Computed values

aqueous cleavage of the Si-Si bond of SiF-Si at a corner of a ten-atom cage cut from silicon and capped with H, as on a (111) face (a cluster model of silicon) by F⁻ with NH4⁺, 1 M pre-complexed etchant, +3 explicit H2O, associative route by r2SCAN-D4/SMD//B3LYP-D4 (remark: this method missed its lab check; B3LYP-D4 and ωB97M-V disagree, so the saddle may be misplaced) => Gibbs free energy barrier at 25 °C (largest rise from the reactants or any preceding minimum) 84.5 kJ/mol, lg(k/s⁻¹) per bond from Eyring theory at 25 °C and c(preassociated etchant) = 1 mol/L -2.0
aqueous-phase oxidation of the Si-H bond of an edge Si(OH)-H unit of a Si₁₀ cage cut from crystalline silicon and terminated with H, as on Si(100), by NH$_{3}$-containing H$_{2}$O$_{2}$, multi-step oxidation pathway, 3 extra explicit waters, 1 mol L⁻¹ pre-associated etchant by ωB97M-V/C-PCM//B3LYP-D4 (remark: this method missed its lab check; probably too high, as this functional overestimates saddles with a long O-O bond) => Gibbs free energy barrier at 25 °C (largest rise from the reactants or any preceding minimum) 83.1 kJ/mol, lg(k/s⁻¹) per bond from Eyring theory at 25 °C and c(preassociated etchant) = 1 mol/L -1.8
the aqueous cleavage of the Si-C bond of SiF3-CH2Si(OH)3 (a cluster model of SiC or SiCO) by OH⁻, 3 further explicit waters, etchant at 1 mol/L, an alternative to the lowest path found, associative path by r2SCAN-D4/SMD//B3LYP-D4 (remark: this method missed its lab check) => Gibbs free energy barrier at 25 °C (largest rise from the reactants or any preceding minimum) 128.7 kJ/mol
aqueous acid attack by H$_{3}$O⁺ on cluster-modeled Ga$_{2}$O$_{3}$ (GaF$_{2}$(H$_{2}$O)-OGa(OH)$_{2}$(H$_{2}$O)) with hydrolytic Ga-O bond rupture, hydrolysis in 1 M etchant with 3 extra explicit solvent waters by ωB97M-V/C-PCM//B3LYP-D4 (remark: this method missed its lab check; the metal has fewer neighbors than in many solids, so may react far more easily than its film; the metal may hold too few waters; ωB97M-V's barriers on metals are below measured ones; forms with a further bridge, which can be much lower, were left out) => Gibbs free energy barrier at 25 °C (largest rise from the reactants or any preceding minimum) 57.6 kJ/mol, log10 of the pseudo-first-order Eyring rate constant per bond in s⁻¹ at 25 °C and 1 mol/L etchant 2.7
aqueous-phase rupture of the Ga–O linkage in Ga(OH)$_{2}$(H$_{2}$O)-OGa(OH)$_{2}$(H$_{2}$O), a cluster mimicking Ga$_{2}$O$_{3}$, by a pair of HF molecules, 1 M pre-complexed etchant, +3 explicit H2O, new metal-ligand bond forms first by LC-ωPBE-D3(BJ)/SMD//B3LYP-D4 (remark: this method missed its lab check; the metal has fewer neighbors than in many solids, so may react far more easily than its film; the metal may hold too few waters; ωB97M-V's barriers on metals are below measured ones; forms with a further bridge, which can be much lower, were left out) => Gibbs free energy barrier at 25 °C (largest rise from the reactants or any preceding minimum) 41.3 kJ/mol, lg(k/s⁻¹) per bond from Eyring theory at 25 °C and c(preassociated etchant) = 1 mol/L 5.6
aqueous acid attack by H$_{3}$O⁺ on cluster-modeled HfO$_{2}$ (Hf(OH)$_{3}$-OHf(OH)$_{3}$) with hydrolytic Hf-O bond rupture, hydrolysis in 1 M etchant with 6 extra explicit solvent waters by PBE0-D3(BJ)/SMD//B3LYP-D4 (remark: this method missed its lab check; the metal has fewer neighbors than in many solids, so may react far more easily than its film; the metal may hold too few waters; ωB97M-V's barriers on metals are below measured ones; forms with a further bridge, which can be much lower, were left out) => Gibbs free energy barrier at 25 °C (largest rise from the reactants or any preceding minimum) 63.7 kJ/mol, log10 of the pseudo-first-order Eyring rate constant per bond in s⁻¹ at 25 °C and 1 mol/L etchant 1.6
Si-Si oxidation step for Si in NH$_{3}$/H$_{2}$O$_{2}$/H2O solution (cluster model: SiH$_{2}$F-SiH$_{3}$), multi-step oxidation pathway, 3 extra explicit waters, 1 mol L⁻¹ pre-associated etchant by ωB97M-V/SMD//B3LYP-D4 (remark: this method missed its lab check) => Gibbs free energy barrier at 25 °C (largest rise from the reactants or any preceding minimum) 33.4 kJ/mol, lg(k/s⁻¹) per bond from Eyring theory at 25 °C and c(preassociated etchant) = 1 mol/L 6.9
aqueous-phase H$_{3}$PO$_{4}$ attack cleaving the Ti–N linkage of the Ti(OH)$_{3}$-NHTi(OH)$_{3}$ cluster representing an oxidized titanium nitride surface, 3 additional explicit H₂O, etchant at 1 mol L⁻¹, path starting with binding of the new group at the metal center by ωB97M-V/SMD//B3LYP-D4 (remark: this method missed its lab check; rough, as its top isn't a saddle; the metal has fewer neighbors than in many solids, so may react far more easily than its film; the metal may hold too few waters; ωB97M-V's barriers on metals are below measured ones; forms with a further bridge, which can be much lower, were left out) => Gibbs free energy barrier at 25 °C (largest rise from the reactants or any preceding minimum) 48.1 kJ/mol, log10 of the pseudo-first-order Eyring rate constant per bond in s⁻¹ at 25 °C and 1 mol/L etchant 4.4
wet-chemical oxidation of the Si-Si bond in the SiGe model cluster SiF$_{3}$-Si(GeH$_{3}$)$_{3}$ by aqueous HO$_{2}$⁻, 1 M etchant, +3 explicit H2O, multi-step oxidation by ωB97M-V/C-PCM//B3LYP-D4 (remark: this method missed its lab check; another path, with a much lower barrier, may be taken instead) => Gibbs free energy barrier at 25 °C (largest rise from the reactants or any preceding minimum) 37.6 kJ/mol, log10 of the pseudo-first-order Eyring rate constant per bond in s⁻¹ at 25 °C and 1 mol/L etchant 6.2
the aqueous oxidation of the Si-H bond of Si(SiH3)3-H (a cluster model of silicon) by H2O2, 3 further explicit waters, etchant at 1 mol/L, one-step oxidation by DLPNO-CCSD(T)/CBS//B3LYP-D4 plus ωB97M-V/SMD solvation (remark: this method missed its lab check) => Gibbs free energy barrier at 25 °C (largest rise from the reactants or any preceding minimum) 151.6 kJ/mol, log10 of the pseudo-first-order Eyring rate constant per bond in s⁻¹ at 25 °C and 1 mol/L etchant -13.8
the aqueous oxidation of the Ge-Si bond of GeH2(SiH3)-SiH3 (a cluster model of SiGe) by H2O2, 2 further explicit waters, etchant at 1 mol/L, an alternative to the lowest path found, one-step oxidation by LC-ωPBE-D3(BJ)/SMD//B3LYP-D4 (remark: this method missed its lab check; ωB97M-V's barriers for Ge and SiGe are far above those from measured etch rates) => Gibbs free energy barrier at 25 °C (largest rise from the reactants or any preceding minimum) 165.0 kJ/mol
oxidation of the silicon–hydrogen bond of SiH$_{2}$(OH)-H with H$_{2}$O$_{2}$ in aqueous medium, pathway other than the lowest located, oxidation via two or more elementary steps, 3 additional waters treated explicitly, 1 molar etchant by ωB97M-V/SMD//B3LYP-D4 (remark: this method missed its lab check; probably too high, as this functional overestimates saddles with a long O-O bond) => Gibbs free energy barrier at 25 °C (largest rise from the reactants or any preceding minimum) 132.3 kJ/mol
Si nitride Si-N bond cleavage by HF$_{2}$⁻ (Si(NH$_{2}$)$_{2}$F-NHSiH$_{3}$ cluster, aqueous phase), 6 additional explicit water molecules, 1 M etchant, associative mechanism by ωB97M-V/C-PCM//B3LYP-D4 (remark: this method missed its lab check; probably overstates the barrier, as another protonated group would leave first; another path, with a much lower barrier, may be taken instead; ωB97M-V's Si-N barriers are far below those from measured etch rates) => Gibbs free energy of activation ΔG‡ at 25 °C for the greatest climb from the reactants or any previously reached minimum (whether or not on the path) 63.9 kJ/mol, log10 of the pseudo-first-order Eyring rate constant per bond in s⁻¹ at 25 °C and 1 mol/L etchant 1.6
aqueous oxidation of the SiHF-Si back bond at an edge site of an H-capped Si10 cluster modelling silicon (100), by peracetic acid with HF, 3 additional explicit waters, 1 M preassociated etchant, alternative (not the lowest) path, one-step oxidation by PBE0-D3(BJ)/SMD//B3LYP-D4 (remark: this method missed its lab check) => Gibbs free energy barrier at 25 °C (largest rise from the reactants or any preceding minimum) 73.0 kJ/mol
Ge–O bond cleavage in GeCl(OH)$_{2}$-OGeH$_{3}$ (a cluster model of GeO$_{2}$) by H$_{3}$PO$_{4}$ in aqueous solution, 3 additional explicit water molecules, 1 M etchant, associative mechanism by ωB97M-V/C-PCM//B3LYP-D4 (remark: this method missed its lab check) => Gibbs free energy barrier at 25 °C (largest rise from the reactants or any preceding minimum) 38.1 kJ/mol, log10 of the pseudo-first-order Eyring rate constant per bond in s⁻¹ at 25 °C and 1 mol/L etchant 6.1
SiGe cluster model GeH(SiH$_{3}$)$_{2}$-H undergoing Ge-H oxidation by aqueous HO$_{2}$⁻, oxidation in a single elementary step, 1 molar etchant, 3 more waters included explicitly by ωB97M-V/C-PCM//B3LYP-D4 (remark: this method missed its lab check; probably too high, as this functional overestimates saddles with a long O-O bond; ωB97M-V's barriers for Ge and SiGe are far above those from measured etch rates) => Gibbs free energy barrier at 25 °C (largest rise from the reactants or any preceding minimum) 141.9 kJ/mol, log10 of the pseudo-first-order Eyring rate constant per bond in s⁻¹ at 25 °C and 1 mol/L etchant -12.1